Computed values

Calculations on Cu3MnScHfO6 (space group P6322) (transition: Néel) with HSE06 fit to orders yield a mean-field Néel temperature by the fit to orders in HSE06 of 1 K, a Curie-Weiss temperature by the fit to orders in HSE06 of 0.0 K, a magnon bandwidth by the fit to orders in HSE06 of 0.000 meV and a magnon speed by the fit to orders in HSE06 of 0.0 km/s. With HSE06 fit to orders, we obtain for monoclinic CrSi2O5 (space group C2/m) (transition: Néel) a mean-field Néel temperature by the fit to orders in HSE06 of 681 K, a Curie-Weiss temperature by the fit to orders in HSE06 of -767 K, a magnon bandwidth by the fit to orders in HSE06 of 86 meV and a magnon speed by the fit to orders in HSE06 of 33.8 km/s. With HSE06 fit to orders, we obtain for tetragonal AlV2O4 (space group I4_1/amd) (transition: Néel) a mean-field Néel temperature by the fit to orders in HSE06 of 724 K, a Curie-Weiss temperature by the fit to orders in HSE06 of -835 K, a magnon bandwidth by the fit to orders in HSE06 of 220 meV and a magnon speed by the fit to orders in HSE06 of 41.4 km/s. Calculations on orthorhombic MnO (space group Pca2_1) (transition: Néel) with HSE06 fit to orders yield a mean-field Néel temperature by the fit to orders in HSE06 of 405 K, a Curie-Weiss temperature by the fit to orders in HSE06 of -968 K, a magnon bandwidth by the fit to orders in HSE06 of 62 meV and a magnon speed by the fit to orders in HSE06 of 15.9 km/s. As measured, MnO (fcc, Fm-3m) has a Curie-Weiss temperature of -610 K. With HSE06 fit to orders, we obtain for Cr2O3 (space group R32) (transition: Néel) a mean-field Néel temperature by the fit to orders in HSE06 of 534 K, a Curie-Weiss temperature by the fit to orders in HSE06 of -371 K, a magnon bandwidth by the fit to orders in HSE06 of 124 meV and a magnon speed by the fit to orders in HSE06 of 10.4 km/s. As measured, Cr2O3 (Al2O3 type, R-3c) has a Curie-Weiss temperature of -485 K. With HSE06 fit to orders, we obtain for rhombohedral LiMnF3 (space group R3c) (transition: Néel) a mean-field Néel temperature by the fit to orders in HSE06 of 64 K, a Curie-Weiss temperature by the fit to orders in HSE06 of -68 K, a magnon bandwidth by the fit to orders in HSE06 of 7 meV and a magnon speed by the fit to orders in HSE06 of 2.3 km/s. Calculations on orthorhombic Cs4MnFe3O8 (space group P2_12_12) (transition: Néel) with HSE06 fit to orders yield a mean-field Néel temperature by the fit to orders in HSE06 of 992 K, a Curie-Weiss temperature by the fit to orders in HSE06 of -1083 K, a magnon bandwidth by the fit to orders in HSE06 of 112 meV and a magnon speed by the fit to orders in HSE06 of 32.4 km/s. With HSE06 fit to orders, we obtain for tetragonal Ba3Mn2As2Te2 (space group I4/mmm) (transition: Néel) a mean-field Néel temperature by the fit to orders in HSE06 of 1110 K, a Curie-Weiss temperature by the fit to orders in HSE06 of -1986 K, a magnon bandwidth by the fit to orders in HSE06 of 112 meV and a magnon speed by the fit to orders in HSE06 of 31.7 km/s. Calculations on orthorhombic NaCu2O2 (space group Pnma) (transition: Néel) with HSE06 fit to orders yield a mean-field Néel temperature by the fit to orders in HSE06 of 46 K, a Curie-Weiss temperature by the fit to orders in HSE06 of 41 K, a magnon bandwidth by the fit to orders in HSE06 of 46 meV and a magnon speed by the fit to orders in HSE06 of 2.6 km/s. Calculations on tetragonal Ba4Mn2Ti2O11 (space group P4_2/mmc) (transition: Néel) with HSE06 fit to orders yield a mean-field Néel temperature by the fit to orders in HSE06 of 169 K, a Curie-Weiss temperature by the fit to orders in HSE06 of 82 K, a magnon bandwidth by the fit to orders in HSE06 of 38 meV and a magnon speed by the fit to orders in HSE06 of 3.6 km/s. With HSE06 fit to orders, we obtain for tetragonal Ti7Tc3O20 (space group I4_1md) (transition: Néel) a mean-field Néel temperature by the fit to orders in HSE06 of 188 K and a Curie-Weiss temperature by the fit to orders in HSE06 of -275 K. Calculations on CoF3 (space group C2/m) (transition: Néel) with HSE06 fit to orders yield a mean-field Néel temperature by the fit to orders in HSE06 of 544 K, a Curie-Weiss temperature by the fit to orders in HSE06 of -567 K, a magnon bandwidth by the fit to orders in HSE06 of 72 meV and a magnon speed by the fit to orders in HSE06 of 23.3 km/s.